First-principles data

compound  system  method  Ga-As Wiberg bond order (bond to the leaving group)  IAO-derived charge of the gallium center [e]  partial charge on the leaving arsenic from intrinsic atomic orbital analysis [e]  Ga-F Wiberg bond order (new bond)
first intermediate on the reaction profile for Ga-As bond breaking in water with HF as the etchant (GaAs represented by the Ga(OH)₂(H₂O)-AsH₂ cluster)  4 further explicit waters, etchant at 1 mol/L, a path on which the metal first binds the new group; at this point: with the bond whole and a new group other than water on the metal  ωB97M-V/SMD//B3LYP-D4  0.99  1.10  -0.11  0.52